When the reaction RuO4 → RuO3* + O* (dissociative adsorption) on bare TiN(100) (1.16 nm² cell) is calculated with r2SCAN+rVV10 (remark: other bonds change too; the saddle covers only a later part of the step), the transition-state Bader charge of the reacting Ti atom is 1.92 e, the transition-state Bader charge of the reacting Ru atom is 1.09 e and the transition-state Bader charge of the reacting O atom is -1.08 e. We ran r2SCAN+rVV10 on the etch step CF4(g) → CF3 (on 1 O) + F (on 1 Ti) (CF4 breaking its C-F bond) on bare anatase TiO2(101) surface (cell area 1.16 nm²) and found that its transition-state Bader charge of the reacting Ti atom is 2.38 e, its transition-state Bader charge of the reacting O atom is -1.05 e, its transition-state Bader charge of the reacting C atom is 2.49 e and its transition-state Bader charge of the reacting F atom is -0.63 e.